DFT results

[optB86b-vdW] t-BaSnF₄, nanosheet, number of layers: 2: valence band maximum below the vacuum level = 5.7 eV
[EAM (force field)] B2 CoAl in Pm-3m, (110) face, film thickness 5.9 Å: E_surf = 2.8 J/m^2
[LDA] NaLiTaNbO6 in R3: heat of formation = -3.0 eV/atom
[vdW-DF-cx] InGaTe2 in R-3m, (11-20) surface, 8.5 Å film: E_surf = 0.4 J/m^2
[PBE0@PBE] monoclinic In₄TeSeS₂ in Cm, nanosheet, number of layers: 2: calculated direct gap Eg,dir = 2.415 eV
[LDA] rhombohedral Ga₂Al₂PAs₃ in R3m: calculated direct gap Eg,dir = 1.146 eV
[CHGNet 0.3.0 (machine-learned potential)] orthorhombic Ag₂Co₂AlGaO₆ in Pmm2 (remark: not the ground state; doubtful: it relaxed to a cell whose proportions differ from the given one's by over 8%): cell volume per atom = 12 A^3/atom
[GGA-PBEsol] monoclinic HfMoAs₄ in Cm: cell volume per atom = 18 A^3/atom
[MACE-MPA-0 (machine-learned potential)] orthorhombic MgSiN₂, silicon-site gallium, 1/8 substitution: substitutional energy = 3.1 eV
[GGA-PBE] orthorhombic HfTiN in Cmmm, nitrogen-site oxygen (next to 4 Hf and 2 Ti), 1/8 substitution: substitutional energy = -1.4 eV
[revTPSS] orthorhombic Sr₄Pt₃AuAs₄ in Pmm2, neutral missing platinum atom (site 2 of 3), 24-atom supercell (remark: doubtful): density of states N(E) averaged over approximately EF ± 0.4 eV = 0.388 states/eV per atom
[GGA-PBEsol] monoclinic Y₂Al₃SnSi in Cm, (010) face, film thickness 6.2 Å: electron work function = 3.9 eV
[PET-OMat-S (machine-learned potential)] Na6ZnSn2 in C2/m, (010) surface, 5.5 Å film: E_surf = 0.3 J/m^2
[SCAN] hexagonal SrCuP in P6₃/mmc, neutral missing copper atom, supercell size: 24 atoms, reference: pure elements (remark: doubtful: it includes the strain energy of another functional's geometry): formation energy = 0.6 eV
[rev-vdW-DF2] trigonal SnGe₂SeTe₂ in P3m1, neutral tellurium-on-germanium antisite (next to 6 Te), 24-atom supercell: mean outward relaxation of the nearest neighbours around the defect = 0.122 Å, largest host-atom relaxation distance = 0.205 Å
[LDA] orthorhombic GeSiO₄ in Cmmm, (100) face, film thickness 12.3 Å (remark: doubtful: it includes the strain energy of another functional's geometry): E_surf = 1.5 J/m^2